Calculated properties

BaSrZrSnO6 (No. 216) / HSE03 (remark: doubtful: it includes the strain energy of another functional's geometry) / energy relative to the composition-weighted average of Ba2ZrSnO6 and Sr2ZrSnO6 in their Fm-3m forms: 3.427 meV atom⁻¹